Within r2SCAN+rVV10, Ba₅GeN₂ (space group Pmmn, orthorhombic) is found to have an E_f of -0.62 eV/atom.

PtNiZnMgS₄ (space group P4/nmm, tetragonal) was studied in r2SCAN+rVV10 (remark: the magnetic order is undecided), where its largest atom-resolved magnetic moment equals 0.70 μB, its μ_0M_s equals 0.07 T, its absolute value of the spin polarization at EF equals 1 % and its energy of the lowest non-ferromagnetic order relative to the ferromagnetic state equals 0.0 meV per magnetic atom.

Within r2SCAN+U+rVV10, SnPdNi₂O₅ (space group P2₁, monoclinic) (remark: the magnetic order is undecided) is found to have a largest atom-resolved magnetic moment of 1.65 μB, a μ_0M_s of 0.11 T and an energy of the lowest non-ferromagnetic order relative to the ferromagnetic state of -26.9 meV per magnetic atom.

Within r2SCAN meta-GGA, WLa₂N₄ (space group Aea2, orthorhombic) (no spin) is found to have a calculated band gap of 1.23 eV.

Within r2SCAN+U, Ti2VO6 (space group P42/mnm) is found to have a volume of 10.2 Å3/atom.

Sn₂BaS₂ (space group P3̄m1, trigonal) (start: HSE06) was studied in G0W0 from HSE06 with spin-orbit coupling, where its classification margin from one-shot GW equals 0.00 eV, its E_inv (G0W0, negative for inverted bands) equals 0.00 eV and its lasting inversion energy from one-shot GW equals 0.00 eV.

Within r2SCAN+rVV10, PtIn2Se5 (space group C2/m) is found to have a density of 6.77 g cm⁻³, an E_compound − E_competing phases of 39 meV/atom, a cohesive energy per atom of 3.66 eV/atom and an electronic density of states at the Fermi level N(EF) of 0.10 per eV per atom.

BaMnO2 (space group I-42d) was studied in HSE06 hybrid DFT, where its HSE06 mean altermagnetic band splitting equals 0.013 eV.